DFT results

formula	case	theory	remark	integrated IR absorption intensity per cell, polarised along the surface normal [km/mol]
α-cristobalite SiO2(101) with 4.9 single silanols per nm²	band of the Si-O stretch of OH bonded to Si (mixed with the motion of the slab's own bonds; the higher in wavenumber of 2 such; one mode per cell) at the reacting site after the step O-HfCl3* + iPrOH → O-HfCl2(OiPr)* + HCl (earlier: HfCl4 binds at O-H and loses Cl as HCl), 1.6 nm² cell	PBEsol	not checked against measurements; another conformer than in r2SCAN+rVV10; the product may have lower forms	1.1